When one Xe atom in borophosphosilicate glass with three B and two P to 14 Si (modelled as Si28B6P4O75) (at one cell's lowest site, centred 2.97 Å from the nearest atom of the undisturbed glass, closest contact Xe to O 3.24 Å, at rest) is calculated with r²SCAN+rVV10 (remark: the glass is a bond-switching model), the Bader charge of Xe is 0.04 e, the largest displacement of an atom of the glass is 0.27 Å and the strain energy of the glass is 0.05 eV. When one Xe atom in densified amorphous SiO2 (at one cell's lowest site, centred 2.77 Å from the nearest atom of the undisturbed glass, closest contact Xe to O 3.00 Å, at rest) is calculated with r²SCAN+rVV10 (remark: the glass is a bond-switching model), the Bader charge of Xe is 0.06 e, the largest displacement of an atom of the glass is 0.25 Å and the strain energy of the glass is 0.29 eV. We ran r²SCAN+rVV10 on one Xe atom in amorphous Si$_4$O$_5$N$_2$ network (transition state for passage through the bottleneck of one cell (ring of 8 Si, 3 N and 5 O), centred 1.74 Å from the nearest atom of the undeformed glass, tightest contact Xe to O at 2.68 Å) (remark: a learned potential made the glass) and found that its Bader charge of Xe is 0.06 e, its largest displacement of an atom of the glass is 1.18 Å and its strain energy of the glass is 1.60 eV. When one Xe atom in a-SiN:H with 20 at.% H (Si$_{44}$N$_{62}$H$_{26}$ model) (in the transition state at the diffusion bottleneck of one model cell, within a ring of 9 silicon and 9 nitrogen atoms, centred 1.68 Å from the nearest atom of the undistorted glass, with a closest contact of 2.42 Å between Xe and H) is calculated with r²SCAN+rVV10 (remark: the glass is a bond-switching model), the Bader charge of Xe is 0.04 e, the largest displacement of an atom of the glass is 1.13 Å and the strain energy of the glass is 1.48 eV. We ran r²SCAN on r²SCAN+rVV10 geometries on a Xe atom (bonded to Ru of the surface) of reacted XeF2 (split into Xe (on Ru) and 2 × F (on Ru)) on (2×2)-O/Ru(0001) (0.25 ML, hcp hollow) (surface coverage 0.99 nm⁻²) (remark: other products may be lower) and found that its Bader charge of Xe (ground state) is 0.10 e, its Bader charge of Xe (with the core hole, counting its charge) is 0.83 e and its adsorbate's gain of Bader electrons with the core hole (which overstates the charge transfer) is 0.33. When one Xe atom in organosilicate glass (SiCOH) with CH3/Si = 2/3 (Si$_{27}$C$_{18}$O$_{45}$H$_{54}$ model) (site of lowest insertion energy in one supercell, nearest atom of the unperturbed glass 2.63 Å from its center, tightest contact Xe–H 2.97 Å, thermal motion neglected) is calculated with r²SCAN+rVV10 (remark: the glass is a bond-switching model), the Bader charge of Xe is 0.03 e, the largest displacement of an atom of the glass is 0.57 Å and the strain energy of the glass is 0.10 eV. When one Xe atom in OH-containing amorphous SiO$_2$ (OH/Si molar ratio 1/6, cell composition Si$_{36}$O$_{75}$H$_6$) (TS geometry at one supercell's bottleneck, ringed by 10 Si and 10 O atoms and centred 2.01 Å from the nearest atom of the empty host, with a closest Xe–O contact of 2.88 Å) is calculated with r²SCAN+rVV10 (remark: the glass is a bond-switching model), the Bader charge of Xe is 0.06 e, the largest displacement of an atom of the glass is 2.36 Å and the strain energy of the glass is 1.25 eV. When one Xe atom in organosilica glass (SiCOH) with Si:CH3 = 3:1 (model composition Si$_{30}$C$_{10}$O$_{55}$H$_{30}$) (transition-state structure in one cell's limiting constriction, whose centre lies 1.46 Å from the nearest atom of the undistorted network, shortest contact 2.86 Å from guest Xe to host H) is calculated with r²SCAN+rVV10 (remark: the glass is a bond-switching model), the Bader charge of Xe is 0.04 e, the largest displacement of an atom of the glass is 2.02 Å and the strain energy of the glass is 0.88 eV. When one Xe atom in amorphous SiOCN network in which 11% of the atoms are hydrogen (simulation cell Si$_{40}$O$_{40}$N$_{18}$C$_{10}$H$_{14}$) (site of lowest insertion energy in one supercell, nearest atom of the unperturbed glass 3.18 Å from its center, tightest contact Xe–H 3.20 Å, thermal motion neglected) is calculated with r²SCAN+rVV10 (remark: the glass is a bond-switching model), the Bader charge of Xe is 0.03 e, the largest displacement of an atom of the glass is 0.02 Å and the strain energy of the glass is 0.00 eV. When one Xe atom in amorphous sp²-bonded BN (at one cell's lowest site, centred 3.12 Å from the nearest atom of the undisturbed glass, closest contact Xe to B 3.16 Å, at rest) is calculated with r²SCAN+rVV10 (remark: the glass is a bond-switching model), the Bader charge of Xe is 0.03 e, the largest displacement of an atom of the glass is 0.13 Å and the strain energy of the glass is 0.06 eV. When a Xe atom (no bond to the surface) of reacted XeF2 (split into Xe (with no bond to the surface), HF (with H from the slab, with no bond to the surface) and F (on Si)) on 4H-SiC(0001), with one H on each top Si atom (coverage 1.02 per nm²) is calculated with r²SCAN on r²SCAN+rVV10 geometries (remark: other products may be lower), the Bader charge of Xe (ground state) is 0.01 e, the Bader charge of Xe (with the core hole, counting its charge) is 0.98 e and the adsorbate's gain of Bader electrons with the core hole (which overstates the charge transfer) is 0.05.